DFT results

When F⁻-induced Si–O bond scission in the SiO2 model cluster SiF3-OSi(OH)3 in water (1 M etchant, 3 more waters treated explicitly, associative channel) is calculated with ωB97M-V/SMD//B3LYP-D4 (remark: this method missed its lab check), the electronic energy change on forming the reactant complex from the isolated reactants is -65.9 kJ mol⁻¹, the electronic energy of intermediate 1 (adduct) referenced to the infinitely separated reactants is -126.9 kJ mol⁻¹, the relative electronic energy of TS2 (Si–O bond forming, separated reactants = 0) is -101.8 kJ mol⁻¹, the E_el(INT2, adduct) − E_el(separated reactants) is -125.8 kJ mol⁻¹, the electronic energy of TS3 (3 H transfers) relative to the separated reactants is -83.3 kJ mol⁻¹ and the electronic energy ΔE of the third reaction intermediate (adduct) measured from the separated reactants is -100.2 kJ mol⁻¹.
We ran ωB97M-V/SMD//B3LYP-D4 on the aqueous cleavage of the Si-N bond of Si(NHSiH3)2F-NHSiH3 (a cluster model of silicon nitride) by water (3 further explicit waters, in pure water, associative path) (remark: this method missed its lab check) and found that its electronic energy change on forming the reactant complex from the isolated reactants is -26.5 kJ mol⁻¹, its electronic energy of the Si–O bond-forming first transition state with respect to the separated reactants is -3.1 kJ mol⁻¹, its electronic energy of intermediate 1 (adduct) referenced to the infinitely separated reactants is -24.9 kJ mol⁻¹, its E_el(TS2, 3 H transfers) − E_el(separated reactants) is 14.1 kJ mol⁻¹, its E_el(INT2, adduct) − E_el(separated reactants) is -55.4 kJ mol⁻¹ and its E_elec(TS3, Si–N cleavage) − ΣE_elec(isolated reactants) is -40.6 kJ mol⁻¹.
When the aqueous cleavage of the Si-N bond of Si(NH2)2-NH in the ring Si(NH2)2NH(SiH2NH) (a cluster model of silicon nitride) by F⁻ (1 M etchant, 3 more waters treated explicitly, associative channel) is calculated with ωB97M-V/SMD//B3LYP-D4 (remark: this method missed its lab check), the electronic energy change on forming the reactant complex from the isolated reactants is -36.3 kJ mol⁻¹, the electronic energy of the Si–F bond-forming first transition state with respect to the separated reactants is -17.1 kJ mol⁻¹, the electronic energy of intermediate 1 (adduct) referenced to the infinitely separated reactants is -54.2 kJ mol⁻¹, the electronic energy ΔE of the second TS (transfer of H) measured from the separated reactants is -35.4 kJ mol⁻¹, the E_el(INT2, adduct) − E_el(separated reactants) is -51.5 kJ mol⁻¹ and the electronic energy at the third saddle point (breaking Si···N bond, transfer of H) with the separated reactants taken as zero is -44.9 kJ mol⁻¹.
When the aqueous oxidation of the Si-Si bond of SiF-Si across the dimer of a nine-atom cage cut from Si(100) and capped with H (a cluster model of silicon) by peracetic acid (stepwise oxidation mechanism, 3 additional explicit waters, etchant concentration 1 mol/L) is calculated with ωB97M-V/SMD//B3LYP-D4 (remark: this method missed its lab check), the electronic energy change on forming the reactant complex from the isolated reactants is -32.8 kJ mol⁻¹, the electronic energy ΔE of transition state 1 (hydrogen transfer and Si–O bond formation) referenced to the free reactants is 13.9 kJ mol⁻¹, the ΔE_el(separated reactants → intermediate adduct) is 1.4 kJ mol⁻¹, the electronic energy of the second transition state relative to the separated reactants (Si-O forms, Si-Si breaks, O-O breaks and 2 H transfers) is 15.1 kJ/mol and the electronic energy of the product complex relative to the isolated reactants is -551.9 kJ mol⁻¹.
We ran ωB97M-V/SMD//B3LYP-D4 on the attack of OH⁻, accompanied by N(CH3)4⁺, that cleaves the Si–O bond of Si(OH)2F-OSi(OH)3 (a molecular model of SiO2) in water (with 3 extra water molecules treated explicitly, 1 mol L⁻¹ preassembled etchant, via an associative pathway) (remark: this method missed its lab check) and found that its electronic energy change on forming the reactant complex from the isolated reactants is -134.3 kJ mol⁻¹, its electronic energy ΔE of transition state 1 (hydrogen transfer and Si–O bond formation) referenced to the free reactants is -95.4 kJ mol⁻¹, its ΔE_el(separated reactants → intermediate adduct) is -136.6 kJ mol⁻¹, its relative electronic energy of TS2 (Si-O scission, separated reactants as zero) is -96.4 kJ mol⁻¹ and its electronic energy of the product complex relative to the isolated reactants is -112.7 kJ mol⁻¹.
We ran ωB97M-V/SMD//B3LYP-D4 on the reaction of OH⁻ with Ge(GeH3)2(OH)-H (a germanium cluster model) in water that breaks the Ge–H bond (1 M etchant, 3 more waters treated explicitly, associative channel) (remark: this method missed its lab check) and found that its electronic energy change on forming the reactant complex from the isolated reactants is -49.5 kJ mol⁻¹, its electronic energy ΔE of transition state 1 (hydrogen transfer and Ge–O bond formation) referenced to the free reactants is -18.0 kJ mol⁻¹, its electronic energy of intermediate 1 (adduct) referenced to the infinitely separated reactants is -35.6 kJ mol⁻¹, its electronic energy of IM2 (bond cleaved, new group attached to the centre) with respect to the isolated reactants is 27.6 kJ mol⁻¹, its E_elec(TS3, H transfer) − ΣE_elec(isolated reactants) is 36.2 kJ mol⁻¹ and its electronic energy of the product complex relative to the isolated reactants is -38.2 kJ mol⁻¹.
When the aqueous cleavage of the Ge-Ge bond of GeH3-GeH3 (a cluster model of germanium) by water (3 further explicit waters, in pure water, direct path with no adduct) is calculated with ωB97M-V/SMD//B3LYP-D4 (remark: this method missed its lab check), the electronic energy change on forming the reactant complex from the isolated reactants is -18.7 kJ mol⁻¹, the electronic energy ΔE of the intermediate (scissile bond broken, incoming group attached to the center) with respect to the free reactants is 124.2 kJ mol⁻¹, the electronic energy ΔE of the second TS (transfer of H) measured from the separated reactants is 124.7 kJ mol⁻¹ and the electronic energy of the product complex relative to the isolated reactants is 0.2 kJ mol⁻¹.
When the aqueous cleavage of the Sn-O bond of Sn(CH3)(OH)2-OSn(OH)2CH3 (a cluster model of a tin-oxo resist) by HF2⁻ (3 extra explicit H2O, [etchant] = 1 M, incoming ligand coordinates to the metal first) is calculated with ωB97M-V/SMD//B3LYP-D4 (remark: this method missed its lab check; includes the metal's uptake of water; the metal may hold too few waters; forms with a further bridge, which can be much lower, were left out), the electronic energy change on forming the reactant complex from the isolated reactants is -61.0 kJ mol⁻¹, the electronic energy ΔE of transition state 1 (hydrogen transfer and Sn–F bond formation) referenced to the free reactants is -51.5 kJ mol⁻¹, the ΔE_elec of Int1 (incoming non-aqua ligand coordinated to the metal, bond not yet cleaved) relative to infinitely separated reactants is -100.2 kJ mol⁻¹, the relative electronic energy of TS2 (Sn–F bond forming, separated reactants = 0) is -82.5 kJ mol⁻¹, the electronic energy of the second intermediate (bond intact, new non-water ligand on the metal) relative to separated reactants is -133.0 kJ mol⁻¹ and the electronic energy of TS3 (2 H transfers) relative to the separated reactants is -84.3 kJ mol⁻¹.
We ran ωB97M-V/SMD//B3LYP-D4 on neutral hydrolysis of the B-F bond of [B(OH)2F-F]⁻ in water (3 further explicit waters, in pure water, dissociative path) (remark: this method missed its lab check) and found that its electronic energy change on forming the reactant complex from the isolated reactants is -39.1 kJ mol⁻¹, its electronic energy of the first transition state relative to the separated reactants (B-F breaks) is 13.2 kJ/mol, its electronic energy of the intermediate relative to the separated reactants (with the bond broken and nothing in its place) is -9.4 kJ/mol, its relative electronic energy of TS2 (B–O bond forming, separated reactants = 0) is 6.8 kJ mol⁻¹ and its electronic energy of the product complex relative to the isolated reactants is -5.0 kJ mol⁻¹.
When the aqueous cleavage of the Si-O bond of Si(CH2Cl)(OH)2-OSiH3 (a cluster model of a low-k film or a silane's monolayer) by HF with H3O⁺ (with 3 extra water molecules treated explicitly, 1 mol L⁻¹ preassembled etchant, via an associative pathway) is calculated with ωB97M-V/SMD//B3LYP-D4 (remark: this method missed its lab check), the electronic energy change on forming the reactant complex from the isolated reactants is -42.1 kJ mol⁻¹, the relative electronic energy of TS1 (Si–F formation and 3 H transfers, separated reactants taken as zero) is -7.5 kJ mol⁻¹, the electronic energy of intermediate 1 (adduct) referenced to the infinitely separated reactants is -55.3 kJ mol⁻¹, the electronic energy ΔE of the second TS (transfer of H) measured from the separated reactants is -19.3 kJ mol⁻¹, the E_el(INT2, adduct) − E_el(separated reactants) is -24.1 kJ mol⁻¹ and the E_elec(TS3, H transfer) − ΣE_elec(isolated reactants) is -21.4 kJ mol⁻¹.
When the wet-etch step in which aqueous HF2⁻ breaks the Si-O bond of Si(OH)2-O in a Si(OH)2O(SiH2O) ring model of strained SiO2 (1 M etchant, 3 more waters treated explicitly, associative channel) is calculated with ωB97M-V/SMD//B3LYP-D4 (remark: this method missed its lab check), the electronic energy change on forming the reactant complex from the isolated reactants is -58.4 kJ mol⁻¹, the electronic energy ΔE of transition state 1 (hydrogen transfer and Si–F bond formation) referenced to the free reactants is -47.9 kJ mol⁻¹, the ΔE_el(separated reactants → intermediate adduct) is -99.0 kJ mol⁻¹, the E_elec(TS2, Si–O breaking and H transfer) − E_elec(separated reactants) is -97.9 kJ mol⁻¹ and the electronic energy of the product complex relative to the isolated reactants is -170.2 kJ mol⁻¹.
We ran ωB97M-V/SMD//B3LYP-D4 on the aqueous Si(OH)2F-CH2SiH3 + OH⁻ reaction (Si-C bond broken, SiC or SiCO cluster model) (1 M etchant, 3 more waters treated explicitly, associative channel) (remark: this method missed its lab check) and found that its electronic energy change on forming the reactant complex from the isolated reactants is -95.4 kJ mol⁻¹, its relative electronic energy of TS1 (Si–O formation and 2 H transfers, separated reactants taken as zero) is -39.3 kJ mol⁻¹, its ΔE_el(separated reactants → intermediate adduct) is -86.7 kJ mol⁻¹, its E_elec(TS2, Si–C breaking and H transfer) − E_elec(separated reactants) is 22.6 kJ mol⁻¹ and its electronic energy of the product complex relative to the isolated reactants is -167.3 kJ mol⁻¹.
We ran ωB97M-V/SMD//B3LYP-D4 on Si–Cl bond scission by HF2⁻(aq) in the SiH(SiH3)2–Cl cluster representing a halogen-etched Si surface (1 M etchant, 3 more waters treated explicitly, associative channel) (remark: this method missed its lab check) and found that its electronic energy change on forming the reactant complex from the isolated reactants is -41.0 kJ mol⁻¹, its ΔE_el(separated reactants → intermediate adduct) is -70.5 kJ mol⁻¹ and its electronic energy of the product complex relative to the isolated reactants is -88.6 kJ mol⁻¹.
We ran ωB97M-V/SMD//B3LYP-D4 on the aqueous oxidation of the Ge-H bond of GeH(GeH3)2-H (a cluster model of germanium) by HO2⁻ (no further explicit waters, etchant at 1 mol/L, one-step oxidation) (remark: this method missed its lab check; with so few waters the separated reactants lie too high, so the etchant seems too reactive) and found that its electronic energy change on forming the reactant complex from the isolated reactants is -13.7 kJ mol⁻¹ and its electronic energy of the product complex relative to the isolated reactants is -384.4 kJ mol⁻¹.
We ran ωB97M-V/SMD//B3LYP-D4 on aqueous Hf-O scission with HCl as the etching species (Hf(OH)3-OHf(OH)3 cluster for HfO2) (route starting with metal binding of the new group, in 1 M pre-associated etchant with 3 extra explicit solvent waters) (remark: this method missed its lab check; includes the metal's uptake of water; the metal may hold too few waters; forms with a further bridge, which can be much lower, were left out) and found that its electronic energy change on forming the reactant complex from the isolated reactants is -190.3 kJ mol⁻¹, its electronic energy of the Hf–Cl bond-forming first transition state with respect to the separated reactants is -181.3 kJ mol⁻¹, its electronic energy, with respect to the isolated reactants, of the intermediate with the bond unbroken and a new group other than H2O bound to the metal centre is -212.9 kJ mol⁻¹, its relative electronic energy of TS2 (Hf-O scission, separated reactants as zero) is -153.9 kJ mol⁻¹ and its electronic energy of the product complex relative to the isolated reactants is -164.1 kJ mol⁻¹.
We ran ωB97M-V/SMD//B3LYP-D4 on Si-H bond oxidation by H2SO5 in aqueous solution (Si cluster model SiH(SiH3)2-H) (microsolvated by 3 additional waters, 1 M etchant with its components preassociated, oxidation in a single step) (remark: this method missed its lab check) and found that its electronic energy change on forming the reactant complex from the isolated reactants is -20.9 kJ mol⁻¹ and its electronic energy of the product complex relative to the isolated reactants is -456.9 kJ mol⁻¹.